Calculated properties

According to MACE-MPA-0 (machine-learned potential), Pb₂GeO₄ in Pmc2₁, orthorhombic (remark: doubtful: it relaxed to a cell whose proportions differ from the given one's by over 8%) has an energy relative to the composition-weighted average of Pb₃O₄ and Ge₃O₄ in their P42/mbc forms of 79.28 meV per atom.